First-principles data

When the ligand transfer O* + PCl3 → O-PCl2* + Cl*, which hands Cl to a top Si atom (originally bonded to 4 O) on amorphous SiO2 bearing 1.4 free OH groups per nm² (1.45 nm² cell) is calculated with HSE06-D3(BJ)//r2SCAN+rVV10 (remark: not checked against measurements; one patch of a glass that a learned potential made; the site is in a strained three-membered ring; the surface is metastable, as it has a lower form), the activation barrier (from the adsorbed state) is 1.52 eV, the transition-state energy (relative to the separated reactants) is 0.96 eV, the reverse barrier is 2.63 eV and the overall barrier (largest rise from any state to a later one) is 1.52 eV.